We ran rev-vdW-DF2 on the elementary step CHCO* + * → CH* + CO* on Ru(10-11) and found that its breaking C–C bond length in the transition state is 1.73 angstrom, its magnitude of the imaginary vibrational wavenumber at the saddle point, slab kept rigid is 277 1/cm, its net Bader charge of the adsorbate at the transition state is -0.73 e and its ZPE correction to the forward barrier is -0.05 eV.

We ran rev-vdW-DF2 on the elementary step CHCHC* + * → CHC* + CH* on Ir(211) and found that its breaking C–C bond length in the transition state is 2.07 angstrom, its magnitude of the imaginary vibrational wavenumber at the saddle point, slab kept rigid is 355 1/cm, its net Bader charge of the adsorbate at the transition state is -0.66 e and its ZPE correction to the forward barrier is -0.09 eV.

We ran rev-vdW-DF2 on the reaction chain-C6* → CCCCC* + C* on Si-terminated CoSi2(111) (chain-C6: a chain of bare carbon atoms) (remark: the surface itself rearranges) and found that its breaking C–C bond length in the transition state is 2.06 angstrom, its magnitude of the imaginary vibrational wavenumber at the saddle point, slab kept rigid is 254 1/cm, its net Bader charge of the adsorbate at the transition state is -5.81 e and its ZPE correction to the forward barrier is -0.06 eV.

We ran rev-vdW-DF2 on the reaction CCHCHCCHC* → CHCCHCHC* + C* on Rh(111) precovered with 4.0 CO per nm² (cell cross-section 1.01 nm^2) and found that its breaking C–C bond length in the transition state is 2.13 angstrom, its magnitude of the imaginary vibrational wavenumber at the saddle point, slab kept rigid is 314 1/cm, its net Bader charge of the adsorbate at the transition state is -0.57 e and its ZPE correction to the forward barrier is -0.06 eV.

We ran rev-vdW-DF2 on the surface reaction CCC_ads → C2_ads + C$_{ads}$ at the Al-terminated (110) surface of Al$_{3}$Ti (remark: the surface itself rearranges; the barrier may be too low, as DFT didn't follow the whole path) and found that its breaking C–C bond length in the transition state is 2.04 angstrom, its magnitude of the imaginary vibrational wavenumber at the saddle point, slab kept rigid is 282 1/cm, its net Bader charge of the adsorbate at the transition state is -4.53 e and its ZPE correction to the forward barrier is -0.09 eV.

When the reaction C2H6* → 2 CH3* on Co/Si-terminated CoSi(100) is calculated with rev-vdW-DF2, the breaking C–C bond length in the transition state is 2.06 angstrom, the magnitude of the imaginary vibrational wavenumber at the saddle point, slab kept rigid is 549 1/cm, the net Bader charge of the adsorbate at the transition state is -0.15 e and the ZPE correction to the forward barrier is -0.07 eV.

When the elementary step CHCHCCHCHC* + * → CCHCHC* + C$_{2}$H$_{2}$* on W(110) is calculated with rev-vdW-DF2, the breaking C–C bond length in the transition state is 1.84 angstrom, the magnitude of the imaginary vibrational wavenumber at the saddle point, slab kept rigid is 280 1/cm, the net Bader charge of the adsorbate at the transition state is -2.86 e and the ZPE correction to the forward barrier is -0.03 eV.

We ran rev-vdW-DF2 on the elementary step CCHCC* + * → CHC* + C2* on Mo(110) and found that its breaking C–C bond length in the transition state is 1.83 angstrom, its magnitude of the imaginary vibrational wavenumber at the saddle point, slab kept rigid is 280 1/cm, its net Bader charge of the adsorbate at the transition state is -2.39 e and its ZPE correction to the forward barrier is -0.04 eV.